Neutral lead on the calcium site (site 1 of 2) in rhombohedral PbZrCa2O6 (space group R3) (40-atom supercell) was studied in HSE06, where its average outward displacement of the defect's nearest neighbors equals 0.088 Å and its maximum atomic displacement in the host lattice equals 0.170 Å.
a (100)-oriented orthorhombic SnPb4S3Se2 surface (space group Imm2) (8.4 Å thick layer) was studied in revTPSS (remark: doubtful: it includes the strain energy of another functional's geometry), where its surface energy γ equals 0.29 J/m².
Within rVV10, Sb substituting for Se (site 2 of 3) in ZrMoSe3Te (space group P3m1) (1 in 12) is found to have a mean density of states in a window of roughly ±0.4 eV centred on EF of 0.614 states/eV per atom.
Within HSE06, trigonal Ga3IrMg3Ge2 (space group P31m) is found to have a mean density of states in a window of roughly ±0.4 eV centred on EF of 0.283 states/eV per atom.
Neutral sulfur on the tin site (site 1 of 2) in monoclinic PtSn2TiS8 (space group P2/m) (24-atom supercell) was studied in LDA, where its mean density of states in a window of roughly ±0.4 eV centred on EF equals 0.229 states/eV per atom.
Within vdW-DF-C09, a (010)-oriented monoclinic MoW4Ta2 surface (space group Cm) (11.2 Å thick layer) is found to have a mean density of states in a window of roughly ±0.2 eV centred on EF of 0.674 states/eV per atom.
a (010)-oriented monoclinic GaScY2N4 surface (space group C2/m) (6.5 Å thick layer) was studied in PBEsol, where its calculated energy gap equals 1.26 eV.
Within optB88-vdW, a (101)-oriented tetragonal Ag4PdCa5 surface (space group P4/mmm) (10.6 Å thick layer) (remark: doubtful: it includes the strain energy of another functional's geometry) is found to have a surface energy γ of 0.89 J/m².
Within PBEsol, a neutral missing nickel atom (12-fold site) in hexagonal Ni2Ge (space group P-62m) (27-atom supercell, Ge-rich conditions) is found to have an energy of formation of 0.22 eV.
Within PET-OMAD-S (machine-learned potential), neutral interstitial carbon in hexagonal Nb3Ti2CN4 (space group P-6m2) (40-atom supercell, elemental reference states) is found to have an energy of formation of -1.51 eV.
a (110)-oriented tetragonal RhMnHf2 surface (space group P4/mmm) (11.2 Å thick layer) was studied in PBEsol, where its vacuum work function equals 4.26 eV.
Within r2SCAN, trigonal Ga2InTi9N3 (space group P-3m1) (remark: doubtful: the cell and its end members may not have kept one structure) is found to have a ΔH_mix relative to Ti3InN (Pm-3m) and Ti3GaN (Pm-3m) of 4.047 meV per atom.
monoclinic Sn4Ge4SeSTe6 (space group Pm) was studied in revPBE0 (remark: doubtful), where its calculated energy gap equals 1.09 eV.
Within r2SCAN, neutral interstitial carbon in cubic SnIn3 (space group Pm-3m) (32-atom supercell, In-rich conditions) (remark: doubtful) is found to have an energy of formation of 2.46 eV.
monoclinic Ga2Au8Sb (space group C2/m) was studied in rev-vdW-DF2 (remark: doubtful: it includes the strain energy of another functional's geometry), where its formation enthalpy equals -0.02 eV per atom.
Within PBEsol, a (110)-oriented cubic CuNiScMg surface (space group F-43m) (8.8 Å thick layer) is found to have a surface energy γ of 1.35 J/m².
A manganese substitutional on nickel in tetragonal NiRh2MgN (space group P4/mmm) (1-in-6 replacement) was studied in vdW-DF2 (remark: doubtful: it includes the strain energy of another functional's geometry), where its substitution energy equals -0.52 eV.
Within BLYP, a (11-20)-oriented trigonal ZnIr3Sc2 surface (space group P-3m1) (13.3 Å thick layer) is found to have a mean density of states in a window of roughly ±0.2 eV centred on EF of 0.567 states/eV per atom.
trigonal AlAuNiHf (space group P-3m1) was studied in TM (remark: doubtful: it includes the strain energy of another functional's geometry), where its formation enthalpy equals -0.54 eV per atom.
A gallium substitutional on aluminum (next to 3 Al, 3 Co, 3 Cu and 2 Ir) in monoclinic Al5Cu2Co2Ir (space group C2/m) (1-in-15 replacement) was studied in HSE06, where its substitution energy equals 0.47 eV.
Within LDA, a 2D slab of Cr2MnO8 is found to have an ionization energy of 8.55 eV.
SrCa4MgO6 (space group C2/m) was studied in SCAN (remark: doubtful: it includes the strain energy of another functional's geometry), where its formation enthalpy equals -3.13 eV per atom.
monoclinic GeSi4C2 (space group Cm) was studied in SCAN, where its mean density of states in a window of roughly ±0.4 eV centred on EF equals 0.163 states/eV per atom.
Within PBEsol, an antimony substitutional on germanium in stannite CdCu2GeSe4 (1-in-4 replacement) is found to have a substitution energy of 1.00 eV.